SnBr2 (P42/mnm) was studied in HSE06 hybrid DFT, where its calculated band gap equals 2.05 eV. In experiments on SnBr2 (Pnma), the band gap is 3.4 eV.
As7 Bi1 S12 (Pm) (lattice fixed to that of BiAs₇Se₁₂) was studied in HSE06+D3(BJ), where its conduction-band effective mass equals 0.38 m_0.